DFT results

Crystal, Space group, Case, Theory, Remark, Result
Ba2Mg(BO3)2, R-3m, Dy on Ba's site, r2SCAN with HSE06 band edges, 4f levels left out, E(0/+) - E_VBM 4.59 eV; E_CBM - E(0/+) 2.02 eV; E(-/0) - E_VBM 5.37 eV; E_CBM - E(-/0) 1.23 eV; E(2-/-) - E_VBM 6.31 eV; E_CBM - E(2-/-) 0.29 eV
α-quartz GeO2, P3121, "interstitial H, in the growth that favours it most", r2SCAN with HSE06 band edges, -, formation energy in the +1 charge state with the Fermi level at the valence band maximum -2.58 eV; formation energy in the -1 charge state with the Fermi level at the valence band maximum 7.14 eV
cubic BiNiZr(1 0 0) slab, F4̄3m, "top layer ZrBi, then Ni", r2SCAN, -, WF 3.62 eV
La0.375Bi0.625VO4, I41/amd, random alloy, r2SCAN, -, atomic volume 14.7 A^3/atom
β-gallium oxide, -, N on the O site next to Cl on the O site, HSE06, Cl_O–N_O(+4) may not be converged, binding energy for Fermi level at the host's own trapped hole's level (isolated defects minus complex) -2.41 eV
L12 Ag₃In(1 1 0) slab, -, "top layer half a layer of Ag, then AgIn", r2SCAN, -, WF 4.22 eV
monoclinic zirconia, P2₁/c, O self-interstitial next to Cl on the O site, PBE0, -, binding energy for Cl_O⁺ + Oᵢ⁰ → (Cl_O–Oᵢ)⁺ (isolated defects minus complex) 0.26 eV; binding energy for Cl_O⁺ + Oᵢ²⁻ → (Cl_O–Oᵢ)⁻ (isolated defects minus complex) 0.98 eV; binding energy for Cl_O⁰ + Oᵢ²⁻ → (Cl_O–Oᵢ)²⁻ (isolated defects minus complex) 0.74 eV
hexagonal SiTa₂V₃(112̄0) slab, P6₃/mmc, "top layer half a layer of V, then Ta₂VSi", r2SCAN, -, change in distance of the outermost V atoms from the slab midplane on relaxation -0.14 Å
tetragonal BeCN₂, I4̄2d, "N self-interstitial, chemical potentials set by the host's decomposition products", r2SCAN with HSE06 band edges, -, formation energy in the +1 charge state with the Fermi level at the valence band maximum 3.04 eV; formation energy in the 0 charge state with the Fermi level at the valence band maximum 4.65 eV; formation energy in the -1 charge state with the Fermi level at the valence band maximum 6.64 eV; formation energy in the -2 charge state with the Fermi level at the valence band maximum 10.86 eV; formation energy in the -3 charge state with the Fermi level at the valence band maximum 16.36 eV
spinel zinc thioaluminate, -, "S self-interstitial, under the most favorable growth conditions for the defect", r2SCAN with HSE06 band edges, -, formation energy in the +4 charge state with the Fermi level at the valence band maximum 1.53 eV; formation energy in the +3 charge state with the Fermi level at the valence band maximum 1.44 eV; formation energy in the +2 charge state with the Fermi level at the valence band maximum 1.45 eV; formation energy in the +1 charge state with the Fermi level at the valence band maximum 1.66 eV; formation energy in the 0 charge state with the Fermi level at the valence band maximum 2.65 eV; formation energy in the -1 charge state with the Fermi level at the valence band maximum 6.50 eV
rhombohedral I₂PbY₂, R3̄m, -, r2SCAN+rVV10, -, monolayer electron affinity χ 3.91 eV; overall nucleus-to-nucleus thickness of the 2D sheet 7.23 Å; layer strain upon isolation from the bulk 0.0 %; layer-to-layer distance in the crystal 10.61 Å; nearest atom-pair distance across the interlayer gap 4.23 Å
trigonal Nb₄O₁₅Sr₅(0001) slab, P3̄c1, "top layer Sr, then 3 O, from the bulk band edges", HSE06, -, E_vac − E_VBM 6.37 eV
orthorhombic dibarium silicide (Ba₂Si), Pnma, "C on the Si site, under the most favorable growth conditions for the defect", r2SCAN with HSE06 band edges, further charges may be stable, formation energy in the +3 charge state with the Fermi level at the valence band maximum 1.54 eV; formation energy in the +2 charge state with the Fermi level at the valence band maximum 1.20 eV; formation energy in the +1 charge state with the Fermi level at the valence band maximum 1.32 eV
triclinic Ca₄O₂₀Si₄Ti₃Zr(1 1 2̄) slab, P1̄, "top layer 4 O, then 4 O and Ca₄ZrTi₃Si₄O₄", r2SCAN, -, occupied surface-state level above the bulk VBM 0.71 eV; average surface stress (fxx + fyy)/2 (positive in tension) 2.1 N/m
Sc2O3, Ia-3, "N migration by the vacancy mechanism, bixbyite, on O's site, paired with a vacancy of O, charge +1", r2SCAN, -, migration barrier for 3D diffusion 1.52 eV; energy at the top of the highest solute-atom jump 1.38 eV
cubic lithium aluminum nitride (Li₃AlN₂), Ia3̄, "vacancy on the N sublattice, Wyckoff position 8a at (0, 0, 0), chemical potentials most favourable to the defect", r2SCAN with HSE06 band edges, -, formation energy in the +3 charge state with the Fermi level at the valence band maximum -2.43 eV; formation energy in the +2 charge state with the Fermi level at the valence band maximum -2.11 eV; formation energy in the +1 charge state with the Fermi level at the valence band maximum -0.99 eV; formation energy in the 0 charge state with the Fermi level at the valence band maximum 3.05 eV; formation energy in the -1 charge state with the Fermi level at the valence band maximum 7.58 eV
tetragonal As₄BeSi₂Zn, I4̄, Si on the Be site, HSE06, further charges may be stable, E(+/2+) - E_VBM 1.21 eV; E_CBM - E(+/2+) 0.55 eV; E(0/+) - E_VBM 1.42 eV; E_CBM - E(0/+) 0.34 eV
monoclinic AlS₄Ta, P2/m, -, r2SCAN+rVV10, -, exfoliation energy normalised by in-plane area 17.9 meV Å⁻²; exfoliation energy E_exf 62 meV per atom; interlayer binding energy for an energetically more favourable stacking 19.6 meV Å⁻²; ionization potential (IP) of the isolated layer 6.44 eV
layered lithium niobite, -, "Cl on the O site, under the most favorable growth conditions for the defect", r2SCAN with HSE06 band edges, -, defect formation energy at mid-gap 3.55 eV
rhombohedral Ga₃O₇P, R3m, hole self-trapping, r2SCAN, -, trapping energy E_trap 0.89 eV; energy level above the valence band maximum 2.32 eV; lattice deformation energy 1.43 eV; hopping barrier 0.47 eV
cubic Al₈As₇Sb, F4̄3m, Sb self-interstitial, r2SCAN with HSE06 band edges, -, E(+/3+) - E_VBM 0.15 eV; E_CBM - E(+/3+) 1.50 eV
trigonal Ag₂AlGaO₄, P3̄m1, "N on the O site, 2d (1/3, 2/3, z) with z = 0.08", HSE06, further charges may be stable, E(-/0) - E_VBM 0.75 eV; E_CBM - E(-/0) 1.68 eV
orthorhombic AlO₄SiTl, Pnma, "Pb on the Tl site, under the most favorable growth conditions for the defect", r2SCAN with HSE06 band edges, further charges may be stable, formation energy in the +1 charge state with the Fermi level at the valence band maximum -2.81 eV; formation energy in the 0 charge state with the Fermi level at the valence band maximum 0.85 eV; formation energy in the -1 charge state with the Fermi level at the valence band maximum 6.02 eV
orthorhombic GaNTi₃(1 3 0) slab, Cmcm, "top layer Ga, then 3 Ti", r2SCAN, -, WF 3.96 eV
tetragonal zinc bromide (ZnBr₂), I4₁/acd, Li on the Zn site, r2SCAN+rVV10 with HSE06 band edges, further charges may be stable, emission FWHM at 300 K for electron capture in charge state 0 0.59 eV
hexagonal In₂P₂Sr, P6₃/mmc, hole self-trapping, r2SCAN+rVV10, no self-trapped carrier was found, trapping energy E_trap 0.00 eV
cubic BN₃Zr₄, Pm3̄m, Si as a dilute alloying solute, r2SCAN, it replaces N; with a chemical potential of -3.56 eV for the replaced atom, solution energy relative to the elemental solute 1.51 eV
tetragonal Cu₂Rb₂S₄Ti, P4₂/mcm, "vacancy on the Cu sublattice, under the most favorable growth conditions for the defect", r2SCAN with HSE06 band edges, -, defect formation energy at mid-gap 0.10 eV
tetragonal AlInSb₂, P4̄m2, "interstitial H, under the most favorable growth conditions for the defect", r2SCAN+rVV10 with HSE06 band edges, -, defect formation energy at mid-gap 1.67 eV
SrCa2Te3, Immm, "interstitial H, in the growth that favours it most", r2SCAN+rVV10 with HSE06 band edges, -, defect formation energy at mid-gap 2.03 eV
alpha-gallium phosphate, -, "interstitial Li, under the most favorable growth conditions for the defect", r2SCAN with HSE06 band edges, further charges may be stable, formation energy in the +1 charge state with the Fermi level at the valence band maximum -3.31 eV; formation energy in the 0 charge state with the Fermi level at the valence band maximum 1.73 eV
orthorhombic Al₂Ba₃Ge₂(0 1 1) slab, Immm, "top layer half a layer of Ba, then Ba and Ge", r2SCAN, -, average surface stress (fxx + fyy)/2 (positive in tension) 0.7 N/m